Calculated properties

crystal, space group, case, method, remark, result
BeO6V2, C2, "neutral oxygen-site vacancy (v_O) (site 1 of 3), 36-atom host supercell", PBEsol+DMFT, -, max. long-lived d moment (PM state) 1.915 μ_B; largest instantaneous d-shell moment m_inst 2.252 μ_B
Au6MgNi, P4/mmm, "neutral gold antisite on the nickel site (Au_Ni), 32-atom host supercell", PBEsol, -, "near-Fermi-level density of states (DOS, window half-width ≈ 0.4 eV) 0.426 states/eV per atom"
AlGa2In2P3S3, Pmm2, -, r2SCAN, -, average distance d_avg from Al to the 4 nearest atoms 2.365 Å
AlZn3, I4/mmm, "germanium-for-aluminum substitution (Ge_Al), on 1 of 8 sublattice sites", SevenNet-l3i5 (machine-learned potential), -, substitution energy E_sub 0.45 eV
CaCuSb, P63/mmc, "(11-20) facet, d_slab = 8.8 Å", HSE03+SOC, -, computed E_gap 1.19 eV
HfO6V2, C2/m, -, HSE06, -, cell length a 10.41 Å; unit-cell parameter b 3.388 Å; length of lattice vector c 7.019 Å; D_calc 5.090 g cm⁻³; mean nearest-neighbour distance 1.810 Å; β (conventional cell) 97.16 deg
Sc4PtNi2Au, R-3m, -, PBEsol, -, min. optical phonon freq. at Γ (imag. as negative) 51.63 cm-1
CGe3Si6, Imm2, "neutral carbon antisite on the germanium site (C_Ge) (site 2 of 3), 50-atom host supercell", GFN1-xTB (tight binding), -, "near-Fermi-level density of states (DOS, window half-width ≈ 0.4 eV) 0.095 states/eV per atom"
MnFePdNi, P3m1, "Pt substituting for Ni, 11.1% Pt", PBEsol, doubtful, "near-Fermi-level density of states (DOS, window half-width ≈ 0.4 eV) 1.165 states/eV per atom; spin polarization near the Fermi level 1.62 %; total spin moment ms of the cell 2.704 μ_B; maximum local spin moment 1.793 μ_B"
Al4Mg5Zn4, P-1, "neutral aluminum antisite on the zinc site (Al_Zn), 26-atom host supercell", r2SCAN, -, average displacement of first-nearest-neighbor atoms away from the defect site 0.043 Å; maximum displacement of a host atom from its unrelaxed position 0.083 Å
FeNiCu2, P4mm, "(110) surface, 5.3 Å film", r2SCAN, -, net spin moment 0.98 μB per atom
Ge3Ru2, P-4c2, "magnesium-for-ruthenium substitution (Mg_Ru) (site 1 of 3), on 1 of 16 sublattice sites", HSE06, -, computed gap between the highest occupied and lowest unoccupied levels 0.059 eV
Al3IrNi2Y3, P-62m, -, SevenNet-0 (machine-learned potential), -, formation energy from the elements -0.72 eV atom⁻¹
Al2Fe, Fd-3m, "tin-for-aluminum substitution (Sn_Al) (14-fold site), on 1 of 16 sublattice sites", HSE06, -, "near-Fermi-level density of states (DOS, window half-width ≈ 0.4 eV) 0.288 states/eV per atom; spin polarization near the Fermi level 16.30 %; total spin moment ms of the cell 14.14 μ_B; maximum local spin moment 2.287 μ_B"
AgO2Rb, Pmmm, -, revTPSS, -, computed E_gap 0.90 eV
AlIn2PSb2, P3m1, "neutral phosphorus-site vacancy (V_P) (next to 4 In), 48-atom host supercell", r2SCAN, -, average displacement of first-nearest-neighbor atoms away from the defect site -0.322 Å; maximum displacement of a host atom from its unrelaxed position 1.043 Å
orthorhombic CaH2, -, "neutral calcium-site vacancy (V_Ca), 24-atom host supercell", r2SCAN, -, average displacement of first-nearest-neighbor atoms away from the defect site 0.423 Å; maximum displacement of a host atom from its unrelaxed position 2.792 Å
Al2GaPSb2, Cm, "silicon-for-phosphorus substitution (Si_P), on 1 of 6 sublattice sites", r2SCAN, -, cell length a 13.92 Å; unit-cell parameter b 4.168 Å; length of lattice vector c 5.980 Å; average of the 4 shortest interatomic distances from the doping site 2.423 Å; change in cell volume per atom 0.560 %
CuFe2Sc5, Fmmm, "gold-for-copper substitution (Au_Cu), on 1 of 4 sublattice sites", r2SCAN, -, substitution energy E_sub -1.66 eV
CoNiAl6, P-6m2, "Pt substituting for Ni, 1 in 4", r2SCAN, -, cell length a 4.155 Å; length of lattice vector c 7.542 Å; average of the 11 shortest interatomic distances from the doping site 2.655 Å; change in cell volume per atom 1.575 %
Al2Ge2Yb, P-3m1, "(0001) facet, d_slab = 6.7 Å", HSE06, -, IP 4.45 eV
ordered Hf0.6Zr0.4S1.8Se0.2, P3m1, "neutral sulfur-site vacancy (V_S) (site 5 of 9), 45-atom cell, chemical potentials of the pure elements", r2SCAN+D3(BJ), -, defect formation energy 3.90 eV
Pd2PtTe6, -, "(11-20) film, t_film ≈ 10 Å, surface ∥ parent {10-10}_hex, Se replacing the outermost Te", r2SCAN, -, "near-Fermi-level density of states (DOS, window half-width ≈ 0.2 eV) 0.251 states/eV per atom"
ordered PbS0.25Se0.25Te0.5, C2/m, -, PBEsol, -, volume per atom 30.1 Å^3/atom